AlBN2 in P-4m2, +2% biaxial strain in the (110) plane / HSE06@PBE / calculated band gap 4.42 eV